| compound | space group | case | functional | remark | result |
|---|---|---|---|---|---|
| Sr2NbMoO6 | C2/m | (100) facet, terminated by 2 O, with NbMo beneath, from the bulk band edges | r2SCAN+U | - | ionization energy 4.1 eV |
| LaV3O9 | P21/m | O vacancy, site 2e at 0.07 0.25 0.35 | r2SCAN with HSE06 band edges | further charges may be stable | unpaired-electron count n_unp at a net charge of +2 0.00; unpaired-electron count n_unp at a net charge of +1 1; unpaired-electron count n_unp at a net charge of 0 2 |
| La3GaO6 | Cmc21 | dysprosium replacing lanthanum, Wyckoff site 8b, x = 0.19, y = 0.39, z = 0.04, growth conditions minimizing the defect formation energy | r2SCAN with HSE06 band edges | further charges may be stable | E_form at the VBM (q = +2) -1.14 eV; E_form at the VBM (q = +1) -0.43 eV; E_form at the VBM (q = 0) 0.37 eV |
| Sc5S6 | C2/m | dilute Rh solute | DFT-r2SCAN | it replaces S | solution energy referenced to the solute chemical potential at saturation 1.38 eV; change in volume on solute incorporation -3.0 Å³ per solute atom |
| Zn3InGaO6 | R3m | tin replacing indium, at the allowed chemical potentials that minimize its formation energy | r2SCAN with HSE06 band edges | - | formation energy with the Fermi level at midgap -1.29 eV |
| spinel magnesium scandium selenide | - | magnesium vacancy, at the allowed chemical potentials that minimize its formation energy | r2SCAN with HSE06 band edges | - | E_form at the VBM (q = +4) 1.60 eV; E_form at the VBM (q = +3) 1.28 eV; E_form at the VBM (q = +2) 1.07 eV; E_form at the VBM (q = +1) 2.29 eV; E_form at the VBM (q = -2) 2.68 eV |
| CdZn4Se5 | I-4m2 | Cd vacancy | r2SCAN with HSE06 band edges | - | FWHM at 300 K of the luminescence from electron capture by a centre of charge -1 0.33 eV |
| monoclinic hafnium oxide | P21/c | aluminum replacing hafnium neighboring lithium in an interstitial position | DFT-HSE06 | - | (+1/0) donor level above the valence band 0.63 eV; donor ionization energy (+1/0) 5.06 eV |